Q: What does HSE06 give for a B–Ga defect pair (B_Al–Ga_Al) in wurtzite aluminum nitride [P6_3mc] (charge +1, spin 1/2, about C1 symmetry, nucleus: Al with 4 N at 1.86 to 1.88 Å, 1.88 Å from the atom with the most spin, the lower in isotropic coupling's size of 2 such) (remark: the isotropic part lacks core polarization)?
A: The smallest-magnitude principal value of the ²⁷Al hyperfine tensor is -25.7 MHz, the intermediate-magnitude principal value of the ²⁷Al hyperfine tensor is -29.0 MHz and the largest-magnitude principal component of A(²⁷Al) is -29.8 MHz.

Task: estimate the HSE06 result for Mg on Al's site next to Zr on Al's site in α-Al2O3 [R-3c] (charge +1, spin 1/2, about C1 symmetry, nucleus: Al with 6 O at 1.85 to 1.95 Å, 3.28 Å from the atom with the most spin) (remark: the isotropic part lacks core polarization).
Answer: smallest-magnitude principal value of the ²⁷Al hyperfine tensor -7.78 MHz, intermediate-magnitude principal value of the ²⁷Al hyperfine tensor -9.46 MHz and largest-magnitude principal component of A(²⁷Al) -9.95 MHz